Task: estimate the r²SCAN+U result for trigonal Cu2GaCrO4 (P-3m1, trigonal).
Answer: distance to the next valence band of its spin 0.00 eV

Task: estimate the r²SCAN+rVV10 result for orthorhombic Pr2USe5 (Pnma, orthorhombic).
Answer: distance to the next valence band of its spin 0.21 eV

Task: estimate the r²SCAN+rVV10 result for triclinic C24H32FeN8O4 (P-1, triclinic).
Answer: distance to the next valence band of its spin 0.50 eV

Task: estimate the r²SCAN+U result for cubic YCu4Co3O12 (Im-3, cubic).
Answer: distance to the next valence band of its spin 0.00 eV

Task: estimate the r²SCAN+U+rVV10 result for triclinic RbCu2MnCl8 (P-1, triclinic).
Answer: distance to the next valence band of its spin 0.06 eV

Q: What does r²SCAN+U give for triclinic Sr3LaFe2Ta2O12 (P1, triclinic)?
A: The distance to the next valence band of its spin is 1.16 eV.

Q: What does r²SCAN+rVV10 give for tetragonal FeIn2S4 (I-42m, tetragonal)?
A: The distance to the next valence band of its spin is 0.86 eV.

Q: What does r²SCAN+U give for CoW(PO4)2 (P21/m)?
A: The distance to the next valence band of its spin is 0.48 eV.

Q: What does r²SCAN give for Cs2Ag3CeF12 (C2)?
A: The distance to the next valence band of its spin is 0.04 eV.

Task: estimate the r²SCAN+U result for cubic Cs2ZnMnF6 (Fm-3m, cubic).
Answer: distance to the next valence band of its spin 0.28 eV

Q: What does r²SCAN+U+rVV10 give for orthorhombic FeI2Br (Imm2, orthorhombic)?
A: The distance to the next valence band of its spin is 0.30 eV.

Q: What does r²SCAN+U give for tetragonal NiPdUO6 (P4_2nm, tetragonal)?
A: The distance to the next valence band of its spin is 0.00 eV.

Q: What does r²SCAN give for ZrTaO4 (I41md)?
A: The distance to the next valence band of its spin is 0.05 eV.

Q: What does r²SCAN+U give for LiUIBr4 (C2/m)?
A: The distance to the next valence band of its spin is 0.00 eV.

Q: What does r²SCAN give for orthorhombic BaCo2S3 (Cmcm, orthorhombic)?
A: The distance to the next valence band of its spin is 0.00 eV.

Task: estimate the r²SCAN+rVV10 result for tetragonal Tl2TcBr5Cl (I4mm, tetragonal).
Answer: distance to the next valence band of its spin 0.00 eV

Task: estimate the r²SCAN+rVV10 result for trigonal CeScBr6 (P-31m, trigonal).
Answer: distance to the next valence band of its spin 1.61 eV and distance to the valence top of the other spin 1.63 eV

Task: estimate the r²SCAN result for monoclinic CaIrF6·2H2O (P2_1/c, monoclinic).
Answer: distance to the next valence band of its spin 0.00 eV

Task: estimate the r²SCAN result for tetragonal NaCmMo2O8 (I-4, tetragonal).
Answer: distance to the next valence band of its spin 0.13 eV

Q: What does r²SCAN+U+rVV10 give for cubic Cs2MnSnCl6 (Fm-3m, cubic)?
A: The distance to the next valence band of its spin is 0.38 eV.

Q: What does r²SCAN+U+rVV10 give for CdCl2-type NiCl2?
A: The distance to the next valence band of its spin is 0.00 eV.

Task: estimate the r²SCAN result for tetragonal Rb2CuAuF6 (I4/mmm, tetragonal).
Answer: distance to the next valence band of its spin 0.62 eV

Task: estimate the r²SCAN result for orthorhombic Mg2PuOsO8 (Cmmm, orthorhombic).
Answer: distance to the next valence band of its spin 0.34 eV

Q: What does r²SCAN give for monoclinic Li3Rh2NpSe6 (C2/m, monoclinic)?
A: The distance to the next valence band of its spin is 0.15 eV.

Q: What does r²SCAN+U give for cubic Ba3Fe2O5Br2 (I2_13, cubic)?
A: The distance to the next valence band of its spin is 0.00 eV.

Task: estimate the r²SCAN+rVV10 result for triclinic BaAg2OsCl8 (P-1, triclinic).
Answer: distance to the next valence band of its spin 0.27 eV

Q: What does r²SCAN give for monoclinic LiCa2Fe2N3 (C2/c, monoclinic)?
A: The distance to the next valence band of its spin is 0.73 eV.

Task: estimate the r²SCAN+rVV10 result for orthorhombic RbFeS2 (Immm, orthorhombic).
Answer: distance to the next valence band of its spin 0.20 eV

Task: estimate the r²SCAN+U+rVV10 result for rhombohedral CsMn2SbCl8 (R32, rhombohedral).
Answer: distance to the next valence band of its spin 0.02 eV

Q: What does r²SCAN give for olivine-type Mn2SiSe4?
A: The distance to the next valence band of its spin is 0.30 eV.

Task: estimate the r²SCAN+U result for monoclinic NiV2O6 (C2/m, monoclinic).
Answer: distance to the next valence band of its spin 0.28 eV

Task: estimate the r²SCAN+U result for huntite-type ErFe3(BO3)4 (R32, rhombohedral).
Answer: distance to the next valence band of its spin 0.12 eV